Computed values

formula  space group  case  functional  remark  result
zinc-blende AlAs  F-43m  Al on As's site, net spin 1 μB at charge -1 and 0 μB at charge -2  HISS  this method missed its lab check  (−1/−2) charge transition level above the VBM 1.85 eV; (−1/−2) charge transition level below the CBM 0.53 eV
polar orthorhombic HfO₂  #29  C–Si defect pair (C_O–Si_Hf), charge +4, at a 4-fold site of O, C1 symmetry, local vibrational mode: the 3rd highest of 5  r2SCAN meta-GGA  -  fraction of the mode's kinetic energy on one O atom 1.66 Å from the defect Si atom 0.47; fraction of the mode's kinetic energy localized on the defect's Si atom 0.35; fraction of the mode's kinetic energy on one O atom 1.68 Å from the defect Si atom 0.10
reaction Co(iPr-amd)2* → Co(CH3CH(CH3)NC(CH2)NCH(CH3)CH3)(iPr-amd)* + H* on Co/Si-terminated CoSi2(110)  -  iPr-amd: N,N'-diisopropylacetamidinate  RPBE//rev-vdW-DF2  may be bound too weakly, as this method favours another spin; the barrier may be far too high, as the path may not begin at the reactant's lowest pose; the reactant is unbound in this method, so this means little  barrier height from the adsorbed reactant to the transition state 0.80 eV
fcc Co  -  substitutional Ag (Ag_Co)  DFT (PBEsol)  the same calculation in RPBE missed its lab check  one third of the trace of the isotropic elastic dipole tensor, Tr(P)/3 (positive if the defect expands the lattice) 9.4 eV
Ti₂N  #136  Sc diffusion by exchange with a vacancy, Ti-site species + V_Ti pair, chemical-potential range cut off by elemental precipitation or spontaneous vacancies, stability against other compounds not imposed  r2SCAN meta-GGA  this method missed its lab check; diffusion in real samples may be far faster  Q with thermal equilibrium vacancies (Ti-rich limit) 6.19 eV; Q with thermal equilibrium vacancies (N-rich limit) 3.98 eV
α-cristobalite SiO₂(101) slab bearing 4.9 single silanols (≡Si-OH) per square nanometer of surface  -  those unreacted O-H bonds that were held in place (5 per cell) around the step O-H* + Hf(MeCp)2Me(OMe) → O-Hf(MeCp)2(OMe)* + CH4, cell area 1.6 nm²  finite-field PBEsol  not checked against measurements; another conformer than in r2SCAN+rVV10; the product may have lower forms; each bond is taken as a local mode  ΣI_IR of their stretches (after the step, E ∥ surface normal) 26 km/mol
Si(100)-(2×1):H,NH₂ (one of each per dimer, NH₂ at the same end of every dimer in a row)  -  band of the Mo-Cl stretch of Cl bonded to Mo (mixed with the wag of NH2 bonded to Si; motion of the slab's own bonds; 2 modes per cell) at the reacting site after the step N-H* + MoO2Cl2 → N-MoO2Cl* + HCl, cell area 1.2 nm²  r2SCAN+rVV10  the product may have lower forms  minimum harmonic wavenumber among the band's modes 417 cm⁻¹; maximum harmonic wavenumber among the band's modes 434 cm⁻¹; ω_harm for an E-field along the surface normal 430 cm⁻¹; harmonic wavenumber for an electric field parallel to the surface 424 cm⁻¹
W  #229  random substitution of tungsten by sulfur, 12.0 for every 100 atomic sites of the perfect crystal  DFT (PBEsol)  not fully relaxed  shortest S–S distance 2.75 Å; closest S···W contact 2.30 Å; shortest W–W distance 2.54 Å
amorphous 1:1:2 indium-gallium-zinc oxide  -  In atom (bonded to 5 O; 2.66 Å from the defect) at interstitial H (charge +1; as a hydroxyl; nearest metals Zn at 2.5 Å, Zn at 2.5 Å, In at 2.7 Å, In at 2.7 Å and In at 2.7 Å)  LAK on r2SCAN geometries  such values missed their lab check, which had only other elements; a learned potential made the glass; includes a lasting rearrangement of the glass  ¹¹⁵In quadrupolar coupling constant C_Q -246 MHz
SiBCN glass (H atomic fraction 8%, model stoichiometry Si₂₈B₂₄N₅₄C₈H₁₀)  -  reaction Si-N + CH3OH → Si-OCH3 + H-N of one molecule with one Si-N bond, at the saddle point of the reaction at a single typical 1.79 Å bond, target Si 4-fold coordinated by N, leaving N 3-fold by Si at 114° and 132° to the bond  r2SCAN+rVV10  the glass is a bond-switching model; other bonds change too; the attacked bond doesn't fully break  atoms-in-molecules (AIM) charge on the Si undergoing attack 3.06 e; Bader charge on the leaving N atom -2.18 e; Bader effective charge of the O atom originating from the molecule -1.31 e; Bader charge on the transferred H atom 0.54 e
a bilayer of GaSe-type In2SSe (S-In-In-Se from the bottom) sliding from AbbA BccB to AbbA CaaC stacking  -  sites lettered from the bottom, anions in capitals  r2SCAN+rVV10  -  lattice constant (fixed at the monolayer value) 3.930 Å
a bilayer of HfSSe (S-Hf-Se from the bottom) sliding from AbC AbC to AbC BcA stacking  -  sites lettered from the bottom, anions in capitals  rev-vdW-DF2  not checked against measurements  lattice constant (fixed at the monolayer value) 3.675 Å; change in the electrostatic potential jump, upper minus lower vacuum -48.9 mV; reversible 2D polarisation P_⊥ (half the absolute change in perpendicular dipole moment per unit area) 0.216 pC/m
single rhodium solute atom on a substitutional site 5.4 Å below the (100) surface of copper  -  -  rev-vdW-DF2  -  vertical position of Rh above the clean surface's outermost atoms -5.34 Å; off-centre displacement of the rhodium atom 0.02 Å; Rh–Cu nearest-neighbour distance 2.57 Å; QTAIM charge of Rh -0.38 e; greatest distance moved by a host atom 0.05 Å
near-interface interstitial O atom in the HfO₂-on-GaN(0001) stack  -  1.0 Å into the amorphous HfO2 from interface 1, the Ga face, (0001), of GaN against HfO2, bonded to 2 Ga + 1 N at charge +2, bonded to 1 Ga + 2 Hf at charge -2  TASK  one site in one model; includes a wider rearrangement of the stack; the defect moves or rebonds away from this site; not converged with the cell's size; the same calculation in HSE06 missed its lab check  E(0/-2) − E_V, with E_V of GaN 0.51 eV
gaseous CHF3  -  name: trifluoromethane  binary-encounter-Bethe (BEB) theory on G0W0 levels//ωB97X-D3(BJ)  not checked against measurements  electron-impact TICS at 500 eV 3.33 Å²; electron-impact TICS at 1000 eV 2.13 Å²
adsorbate-free cubic-phase TaN(100) with structural distortion  -  Si atom (bonded to 4 Cl, and to Ta of the surface) of intact adsorbed SiCl4, areal coverage of 0.65 per square nanometer  PBEsol ΔSCF on r2SCAN+rVV10 geometries  not checked against measurements; the thin slab distorts; the surface is metastable, as it has a lower form; partly dissociated, with a bond stretched by over 18%; the slab is probably too thin, so it may be 0.4 eV off; at best metastable, as a reacted form is lower  Si 2p3/2 BE shift from Si with 4 bonded Cl neighbors in SiCl₄ vapor (WF of the adsorbate-free surface added) -4.69 eV
w-AlN  -  Ca–Ge defect pair (Ca_Al–Ge_Al), charge +1, spin 1/2, about C1 symmetry, nucleus: N with 3 Al at 1.90 to 1.94 Å and 1 Ca at 2.21 Å, with the most spin  PBEsol on HSE06 geometries  -  ¹⁴N isotropic hyperfine coupling constant 15.7 MHz; axial part b of the ¹⁴N hyperfine interaction (A∥ = a_iso + 2b) 26.3 MHz; ¹⁴N quadrupole coupling constant e²qQ/h 3.42 MHz; site spin magnetisation (Voronoi-cell integration) 0.559 electrons
Ti₂AlC  #194  Bi diffusion by exchange with a vacancy, substitutional on the Al site, paired with V_Al  RPBE on r2SCAN geometries  not checked against measurements; activation energies built on it missed their lab check  barrier to migration parallel to the (001) plane 0.83 eV; E_saddle,max (solute hops) − E_min (solute–vacancy pair) 0.71 eV
amorphous 2:1:2 indium-gallium-zinc oxide  -  O atom (bonded to 1 In and 3 Zn; 3.97 Å from the defect) at interstitial H (charge +1; as a hydroxyl; nearest metals Zn at 2.5 Å, Ga at 2.5 Å, Zn at 2.5 Å, In at 2.7 Å and In at 2.7 Å)  r2SCAN meta-GGA  not checked against measurements; a learned potential made the glass; includes a lasting rearrangement of the glass; without the cell's charged background, about 0.2 eV higher per unit of positive charge; with the core hole its sign may differ  initial-state contribution to the O 1s binding energy shift from the average over O atoms in the defect-free film -0.41 eV; initial-state ΔBE(O 1s) vs. the same atom without the defect 0.14 eV
gallium and gadolinium co-doped AlN, hexagonal BN-like polymorph with planarity enforced, 16.7% and 16.7% of cation sites respectively  -  relaxed lattice parameters and positions (zero stress), one Al₃₂Ga₈Gd₈N₄₈ SQS, no configurational averaging  r2SCAN+rVV10  not checked against measurements  energy difference from the wurtzite phase, E − E_wurtzite 290.8 meV per formula unit
amorphous In-Ga-Zn oxide (In:Ga:Zn = 2:3:1)  -  O atom (bonded to 2 In, 1 Ga and 1 Zn; 3.56 Å from the defect) at an O vacancy with one H 3.4 Å away (charge -1; as H on metal; the missing O was bonded to 2 In, 1 Ga and 1 Zn; the metals nearest to the vacant site are In at 1.5 Å, In at 1.8 Å, In at 2.6 Å, In at 2.8 Å and Ga at 3.4 Å)  r2SCAN meta-GGA  such values missed their lab check; a learned potential made the glass; metals trap two of the electrons, and in HSE06 such forms are almost never as stable as charge +1  ¹⁷O NMR quadrupolar coupling parameter C_Q 3.36 MHz; quadrupolar asymmetry parameter η_Q 0.09
reaction 3 Al(C2H5)3(g) + Ni(CH2CHCH2)2(g) → NiAl(s) + 2 Al(CH2CHCH2)(C2H5)2(g) + 5 C2H4(g) + 5/2 H2(g)  -  -  RPBE//rev-vdW-DF2  this method missed its lab check, putting depositions too far uphill  ΔE_el for the reaction 2.11 eV; reaction free energy at 200 °C with each gas at 1 bar -1.85 eV; reaction free energy at 300 °C with each gas at 1 bar -2.55 eV; reaction free energy at 400 °C with each gas at 1 bar -3.23 eV
MoP  P-6m2  free-standing 1.66 nm diameter [10-10] nanowire, 84 atoms per repeat, as Mo42P42  RPBE on rescaled r2SCAN geometries  not checked against measurements  per-atom excess energy E_exc vs. bulk (0 K) 0.471 eV atom⁻¹; energy relative to bulk, normalised to the nominal surface area (T = 0 K) 2.14 J/m²
gas-phase oxidative addition of CH₄ to RhH(PF₃)₃ to form RhH₂(CH₃)(PF₃)₃  -  -  ωB97X-D3(BJ)  -  Hirshfeld stockholder charge of the first reactant's rhodium atom -0.06 e; r(C-H) for the reacting bond of reactant 2 1.10 Å; Mayer bond order (MBO) of the reactive C–H bond in the second reactant 1.00; q(C) (Hirshfeld, second reactant) -0.17 e